| compound | space group | case | theory | remark | result |
|---|---|---|---|---|---|
| an isolated pair of neutral Mg and Rh atoms | - | lowest electronic state found, classical scattering by the repulsive part of the potential, by centre-of-mass energy | scalar-relativistic r2SCAN | not checked against measurements | diffusion cross-section Q⁽¹⁾ at E = 100 eV 3.50 Å²; diffusion cross-section Q⁽¹⁾ at E = 300 eV 2.10 Å²; diffusion cross-section Q⁽¹⁾ at E = 1000 eV 1.04 Å²; diffusion cross-section Q⁽¹⁾ at E = 3000 eV 0.495 Å² |
| a regular Zn-O bond near the interface of amorphous Al2O3 on amorphous InGaZn4O7 | - | 0.1 Å into the amorphous InGaZn4O7 from interface 2, total charge 0, reaction: Zn-O + H2O → Zn-OH + H-O | HISS | one path at one site in one model; the bonds that change differ from those named; an end point may not be fully relaxed; more than one step, with one saddle converged; the path dips below its end; not checked against measurements | reverse activation energy 0.64 eV |
| gas-phase reaction Al(N(CH3)2)(C2H5)2 → Al(N(CH3)2)(C2H5)(CH2) + CH3 | - | - | a collision-limit estimate on r2SCAN-D4//PBE0-D3(BJ) with Lindemann falloff | not checked against measurements | lg(k_upper / s⁻¹) at 300 °C, 100 Pa of N2 -9.2 |
| beta-gallium oxide | #12 | Se-on-O substitution (SeO), lowest-energy structure taken separately for each charge | DFT-HSE06 | not checked against measurements | ΔE^f (q = 0, hydrostatic, ΔV/V_0 = -1.5%) 263 meV; ΔE^f (q = 0, hydrostatic, ΔV/V_0 = +1.5%) -255 meV; strain-induced shift in formation energy under -2% in-plane biaxial strain on (001), charge state q = 0 346 meV; strain-induced shift in formation energy under +2% in-plane biaxial strain on (001), charge state q = 0 -324 meV; formation energy change ΔE_form of the defect in charge state 0 (uniaxial stress ∥ [100], -1% strain) 19 meV; formation energy change ΔE_form of the defect in charge state 0 (uniaxial stress ∥ [100], +1% strain) -19 meV |
| gas-phase reaction SiCpCl3 → SiCl3 + Cp | - | - | a collision-limit estimate on ωB97M-V//PBE0-D3(BJ) | not checked against measurements | log10 of an upper bound on the high-pressure rate constant in s⁻¹ at 200 °C -15.3; log10 of an upper bound on the high-pressure rate constant in s⁻¹ at 300 °C -9.2; log10 of an upper bound on the high-pressure rate constant in s⁻¹ at 400 °C -4.9 |
| removal of one fluorine atom from an isolated WF5(SH) molecule to leave WF4(SH) | - | - | B2GP-PLYP-D3(BJ)//ωB97X-D3(BJ) | not checked against measurements | 0 K bond dissociation energy 4.22 eV |
| Si(001)-2×1 with all other surface sites capped by H | - | band of the Ge-H stretch of GeH bonded to Cl and two Si (one mode per cell) at the reacting site before the step Cl* + H* → HCl(g) (with one atom from each of two neighbouring top atoms that aren't dimerised (GeH-Cl and GeH-H); each site atom also has an outer H), simulation cell of 2.4 nm² | r2SCAN+rVV10 | not checked against measurements; this method's intensities are noisy on Si and Ge, and weak ones by twofold or more | infrared band strength per cell for out-of-plane polarisation 0.1 km/mol |
| the reaction Ti(CH3NCH2)(N(CH3)2)* → Ti(N(CH3)2)* + CH3NCH2* on Si-terminated C49-TiSi2(021) (axes a < c < b) | - | - | RPBE//rev-vdW-DF2 | this method puts whole depositions too far uphill | ΔE_r (each adsorbed species calculated separately) -0.02 eV |
| Pbcn-phase HfO2 supercell with 12.5 Y and 6.25 Ge substituents per 100 cation sites and 3.12 charge-compensating vacancies per 100 O sites | - | zero stress, one Hf26Y4Ge2O62 special quasirandom structure (SQS) | HSE06 on r2SCAN+rVV10 geometries | not checked against measurements | relative energy with respect to the ferroelectric Pca2_1 phase 60.3 meV per formula unit |
| amorphous SiBCN with 8% H (modelled as Si28B24N54C8H10) | - | reaction B-N + NH3 → B-NH2 + H-N of one molecule with one B-N bond, at one 1.58 Å bond picked as typical, with the attacked B bonded to 3 N, and the leaving N to 3 B and 1 Si at angles of 103°, 106° and 136° to the bond | PBE0-D3(BJ) on r2SCAN+rVV10 geometries | the glass is a bond-switching model; this glass's gap and easiest reactions may be those of defects | calculated band gap at Γ of the host cell before the molecule is added 3.82 eV; calculated Γ–Γ gap of the periodic cell at the reactant-complex geometry 4.50 eV; calculated gamma-point energy gap of the simulation cell at the TS geometry 3.59 eV; calculated E_g (supercell, Γ, product state) 3.59 eV |
| gas-phase ion-pair formation e⁻ + C5F12 → n-C3F7⁻ + C2F5⁺ + e⁻ | - | parent molecule: perfluoropentane | r2SCAN-D4//ωB97X-D3(BJ) | not checked against measurements | thermochemical threshold E_th(0 K) 10.88 eV |
| rocksalt-structured AlN with substitutional Cr at a cation fraction of 8.33% | - | zero stress, one Al44Cr4N48 special quasirandom structure (SQS) | r2SCAN+rVV10 | not checked against measurements; an electronic state is unsure | unit-cell dimension a 4.046 Å |
| gas-phase dissociation MgCpBr → MgBr + Cp | - | - | B2GP-PLYP-D3(BJ)//ωB97X-D3(BJ) | not checked against measurements | 0 K bond dissociation energy 3.58 eV |
| N in place of one Mo atom in the top plane of the Mo(110) surface | - | N relaxes off the site | rev-vdW-DF2 | this method missed its lab check on pure metals; metastable, as the impurity lies lower away from the site | substitutional incorporation energy (N source: gaseous NH3 minus 3/2 H2, Mo sink: crystalline Mo) 0.39 eV; segregation energy relative to the equivalent site 4.4 Å below the surface (negative if this site is favored) -1.80 eV |
| one Mo adatom on strained Cu(100) (ε_xx = ε_yy = +1.5%) | - | - | RPBE | the same calculation in r2SCAN+rVV10 missed its lab check on metal adatoms | adsorption energy referenced to the isolated gas-phase atom (negative if bound) -2.209 eV |
| α-cristobalite SiO2 (101) with silanol number α_OH = 4.9 nm⁻² (single silanols) | - | surface O atom (bonded to Si, and to Al of the adsorbate; 0.3 Å below the adsorbate-free surface's top heavy atom) beside the adsorbed product of the step O-AlEt2* + NH3 → O-AlEt(NH2)* + C2H6 (earlier: AlEt3 monomer binds at O-H and loses Et as C2H6), adsorbed at an areal density of 0.61/nm² | PBEsol ΔSCF on r2SCAN+rVV10 geometries | its lab check passed, but had no case like this; the product may have lower forms | O 1s binding energy (referenced to the vacuum level of the adsorbate-free surface, calibrated to one measured line) 536.68 eV; ΔBE(O 1s) vs. the substrate peak -1.26 eV |